Calculated properties

Compound & Space group & System & Functional & Remark & Result \\
\hline
MgYPd$_{4}$Sn$_{2}$ & No. 166 & (11-20) slab, d$_{slab}$ = 11.5 Å & r2SCAN & - & mean NN distance 2.738 angstrom; slab thickness between the outermost nuclei 9.713 angstrom; minimum interatomic distance 2.523 angstrom \\
RuCoCu$_{2}$Al$_{6}$ & No. 156 & (11-20) slab, d$_{slab}$ = 6.1 Å & r2SCAN & - & mean NN distance 2.429 angstrom; slab thickness between the outermost nuclei 4.214 angstrom; minimum interatomic distance 2.312 angstrom \\
Ga$_{4}$Se$_{3}$Te$_{3}$ & No. 8 & (010) slab, d$_{slab}$ = 8.1 Å & HSE06 & - & mean NN distance 2.414 angstrom; slab thickness between the outermost nuclei 7.554 angstrom; minimum interatomic distance 2.327 angstrom \\
InGeI3 & Cmcm & (110) surface, 4.1 Å film & HSE06 & doubtful: the cell's symmetry or starting geometry may have kept it from a lower structure & mean NN distance 2.960 angstrom; minimum interatomic distance 2.856 angstrom \\
CrIrGa2 & Fm-3m & (110) surface, 6.4 Å film & PBEsol & - & mean NN distance 2.564 angstrom; slab thickness between the outermost nuclei 4.623 angstrom; minimum interatomic distance 2.509 angstrom \\
RbAuBr$_{4}$ & No. 14 & (001) slab, d$_{slab}$ = 13.1 Å & HSE06 & - & mean NN distance 2.639 angstrom; slab thickness between the outermost nuclei 12.21 angstrom; minimum interatomic distance 2.434 angstrom \\
MnFe$_{2}$Ge & No. 225 & (110) slab, d$_{slab}$ = 6.0 Å & PBEsol & doubtful & mean NN distance 2.390 angstrom; slab thickness between the outermost nuclei 4.253 angstrom; minimum interatomic distance 2.343 angstrom \\
ScAg$_{8}$Zn$_{2}$ & - & (110) surface slab, ca. 8 Å thick, in the ordered crystal's own setting, outermost Ag sites occupied by Cd & PBEsol & - & mean NN distance 2.717 angstrom; vertical height h between the lowest and highest atoms 7.341 angstrom; nearest-neighbor distance between a substituted site and the rest of the film 2.771 angstrom \\
VNbO$_{4}$ & No. 12 & (110) slab, d$_{slab}$ = 11.0 Å & HSE06 & - & mean NN distance 1.878 angstrom; slab thickness between the outermost nuclei 9.956 angstrom; minimum interatomic distance 1.790 angstrom \\
Pd$_{2}$AgSn$_{4}$ & No. 166 & (10-11) slab, d$_{slab}$ = 7.5 Å & r2SCAN & - & mean NN distance 2.688 angstrom; slab thickness between the outermost nuclei 5.657 angstrom; minimum interatomic distance 2.625 angstrom \\
Pt2Ni3Al5 & P2/m & (110) surface, 8.2 Å film & r2SCAN & - & mean NN distance 2.427 angstrom; slab thickness between the outermost nuclei 7.317 angstrom; minimum interatomic distance 2.304 angstrom \\
KRhF$_{6}$ & No. 148 & (11-20) slab, d$_{slab}$ = 7.5 Å & r2SCAN & - & mean NN distance 1.973 angstrom; slab thickness between the outermost nuclei 6.588 angstrom; minimum interatomic distance 1.846 angstrom \\
Ag3Sn & - & (0001) film, about 7 Å thick, with Bi for the outermost Sn & PBEsol & - & mean NN distance 2.900 angstrom; vertical height h between the lowest and highest atoms 5.489 angstrom; nearest-neighbor distance between a substituted site and the rest of the film 2.999 angstrom \\
LaSc$_{2}$In$_{3}$ & No. 123 & (110) slab, d$_{slab}$ = 10.2 Å & r2SCAN & - & mean NN distance 3.113 angstrom; slab thickness between the outermost nuclei 8.177 angstrom; minimum interatomic distance 3.008 angstrom \\
Hf$_{3}$S$_{2}$SeTe$_{3}$ & No. 8 & two-dimensional structure, 1L & r²SCAN+D3(BJ) & - & mean NN distance 2.660 angstrom; vertical height h between the lowest and highest atoms 3.634 angstrom; lattice constant a 3.828 angstrom; cell length b 19.88 angstrom \\
Pt$_{2}$GeBi & No. 57 & (010) slab, d$_{slab}$ = 10.9 Å & r2SCAN & - & mean NN distance 2.587 angstrom; slab thickness between the outermost nuclei 9.405 angstrom; minimum interatomic distance 2.487 angstrom \\